P in fcc Ir (at the Σ5 (001) twist GB) (substituting for Ir, 1.35 solute atoms per nm²) was studied in r²SCAN, where its shortest P-Ir distance equals 2.24 Å, its Bader charge of the P solute equals 0.27 e and its expansion normal to the boundary, relative to the clean one equals -0.03 Å.